Calculated properties

We ran r2SCAN on the (100) surface of Ni2TiIn [Fm-3m] (terminated by a half layer of Ni, with TiIn beneath) and found that its work function is 4.33 eV.
We ran r2SCAN+rVV10 on the (01-15) surface of ordered SnTe0.5Se0.5 [R3m] (terminated by a half layer of SnTe, with Se beneath and, on the other side, terminated by a half layer of SnTe, with Sn beneath) and found that its mean surface energy is 0.40 J/m² and its mean tensile surface stress averaged over directions is 0.0 N/m.
When a substitutionally disordered alloy of Cu2Cd0.25Zn0.75GeS4 [Pmn2_1] is calculated with r2SCAN, the volume is 18.9 Å³ per atom.
We ran r2SCAN with HSE06 band edges on Bi3ScO6 [R-3] and found that its n type limit below conduction band is 1.37 eV.
When a self-trapped electron polaron in InBr3 [R-3] is calculated with r2SCAN+rVV10, the trapping energy is 0.37 eV, the level below conduction band is 1.23 eV, the distortion energy is 0.86 eV and the hopping barrier is 0.27 eV.
We ran r2SCAN on the (101) surface of YbAg2 [I4/mmm] (Ag-terminated, with Yb beneath) and found that its work function is 3.84 eV.
When the (01-12) surface of ZrCo3B2 [R-3m] (terminated by 2 Co, with ZrCoB2 beneath) is calculated with r2SCAN, the work function is 4.44 eV.
We ran r2SCAN+rVV10 on ordered UOI0.5Br0.5 [P4mm] and found that its sizes of spin moments (with spin-orbit coupling, U) is 2.17 μB.
We ran r2SCAN with HSE06 band edges on a substitutional N impurity at the O site (N(O)) in Zn3(AsO4)2 [P2_1/c] (4e (0.18, 0.63, 0.75), under optimal growth conditions for forming this defect) and found that its formation energy with Fermi level at valence band top (charge 0) is 3.73 eV and its formation energy with Fermi level at valence band top (charge -1) is 6.24 eV.
We ran r2SCAN on the (001) surface of Sr2ZnO3 [Pnma] (Sr-terminated, with O beneath, from the bulk band edges) and found that its ionization energy is 3.75 eV.
When SnO [Pmn21] is calculated with r2SCAN+rVV10, the layer electron affinity is 2.80 eV, the layer thickness between outermost nuclei is 2.64 Å, the layer spacing in the crystal is 5.76 Å and the shortest contact between layers is 3.92 Å.
When a substitutionally disordered alloy of Cu0.367Ag0.633AlO2 [R-3m] is calculated with r2SCAN, the mean nearest neighbour distances (Ag–O) is 2.08 Å and the mean nearest neighbour distances (Cu–O) is 1.92 Å.
When AgPaCl6 [C2/m] is calculated with r2SCAN+rVV10, the formation energy is -1.80 eV per atom.
We ran HSE06 on a vacancy of O next to a vacancy of Si in HfSiO4 [I41/amd] (remark: the host may rearrange around v_O–v_Si(+1); v_O–v_Si can rearrange into a lower defect) and found that its metastable transition level above valence band (+1/0) is 2.64 eV and its metastable transition level below conduction band (+1/0) is 4.60 eV.
We ran r2SCAN on the (111) surface of SrCaZnIn [F-43m] (Zn-terminated, with Ca beneath) and found that its work function is 3.25 eV.
When a substitutional Sr impurity at the La site (Sr(La)) in rhombohedral LaAlO3 [R-3c] is calculated with HSE06, the net spin moment (charge +1) is 2 μB, the net spin moment (charge 0) is 1 μB and the net spin moment (charge -1) is 0 μB.